First-principles data

With PBE+U, we obtain for CaNi3Pt4O12 in Im-3 a formation energy of -1.21 eV/atom.
Calculations on HfGeO4 in P-4m2 with LAK (remark: doubtful: it includes the strain energy of another functional's geometry) yield a formation energy of -2.64 eV/atom.
With r²SCAN+rVV10, we obtain for Mo4SSeTe6 in Pm (remark: doubtful: it includes the strain energy of another functional's geometry) a formation energy of -0.41 eV/atom.
Calculations on ordered Sn0.2Ge0.8Se in I4/mmm with DFT-r2SCAN (remark: doubtful: it includes the strain energy of another functional's geometry) yield a formation energy of -0.18 eV/atom.
Calculations on Pb2TiSnO6 in P4/mmm with SCAN yield a formation energy of -2.09 eV/atom.
Calculations on Pb2HfTiO6 in P4/mmm with SevenNet-l3i5 (machine-learned potential) yield a formation energy of -2.41 eV/atom.
Calculations on a two-dimensional structure of Sb2O3 with MACE-MPA-0+D3(BJ) (machine-learned potential) yield a formation energy of -1.39 eV/atom.
With DFT-r2SCAN, we obtain for BaPd2P2 in I4/mmm (input structure in space group I4/mmm) a formation energy of -0.82 eV/atom.
Calculations on NbCrP8 in C2 with AM05 yield a formation energy of -0.37 eV/atom.
Calculations on MnFeTa2O8 in Cm with PBE+U yield a formation energy of -2.71 eV/atom.
Calculations on ZrSe2 in Pca21 with r²SCAN+D3(BJ) yield a formation energy of -1.45 eV/atom.
Calculations on RhCo2 in P-6m2 with MACE-MPA-0 (machine-learned potential) yield a formation energy of 0.05 eV/atom.
Calculations on BaPbZr2O6 in P4/mmm with DFT-PBEsol yield a formation energy of -2.96 eV/atom.
Calculations on TlGaSeTe in P63mc with optB88-vdW (remark: doubtful: it includes the strain energy of another functional's geometry) yield a formation energy of -0.21 eV/atom.
With DFT-r2SCAN, we obtain for a two-dimensional structure of ordered GeS1.5Se0.5 a formation energy of -0.22 eV/atom.
With DFT-PBE, we obtain for CuInPI in I212121 (remark: doubtful: it includes the strain energy of another functional's geometry) a formation energy of -0.18 eV/atom.
With SevenNet-0 (machine-learned potential), we obtain for LaNiHgSi in Cmmm a formation energy of -0.51 eV/atom.
Calculations on LiCo6N4 in P-6m2 with MACE-MPA-0 (machine-learned potential) (remark: doubtful: it relaxed to a cell whose proportions differ from the given one's by over 8%) yield a formation energy of 0.20 eV/atom.
With rev-vdW-DF2, we obtain for Si2SbAsTe5 in P3m1 a formation energy of 0.04 eV/atom.
With DFT-PBE, we obtain for Ga2SiO5 in Pnma a formation energy of -2.16 eV/atom.
With AM05, we obtain for Cd3Hg3S3TeSe2 in P31m a formation energy of -0.42 eV/atom.
With DFT-PBEsol, we obtain for FeZnPBr in Pm (remark: doubtful: it includes the strain energy of another functional's geometry) a formation energy of -0.12 eV/atom.
Calculations on FePt3Ni2 in Pmmm with DFT-PBE yield a formation energy of -0.15 eV/atom.
With DFT-PBEsol, we obtain for NbZrN2 in P-6m2 a formation energy of -1.62 eV/atom.
With DFT (LDA), we obtain for Na2CdSe2 in Ibam (remark: doubtful: it includes the strain energy of another functional's geometry) a formation energy of -0.84 eV/atom.
Calculations on Rb2AuInI6 in P4/mmm with PET-OMat-S (machine-learned potential) yield a formation energy of -0.88 eV/atom.
Calculations on ScGaAl2O6 in R3 with SevenNet-l3i5 (machine-learned potential) yield a formation energy of -2.81 eV/atom.
Calculations on Na2MnO3 in C2/m with DFT-r2SCAN (remark: not the ground state) yield a formation energy of -2.03 eV/atom.
Calculations on Au2AgSn2 in P3m1 with DFT-PBE yield a formation energy of -0.02 eV/atom.
Calculations on B2 MgSc in Pm-3m (initially CsCl-type) with PET-OMat-S (machine-learned potential) yield a formation energy of -0.04 eV/atom.
Calculations on GaAlAsSb in P3m1 with AM05 yield a formation energy of -0.23 eV/atom.
Calculations on Pb2GeSiO8 in P3m1 with DFT-PBE (remark: doubtful: it includes the strain energy of another functional's geometry) yield a formation energy of -1.06 eV/atom.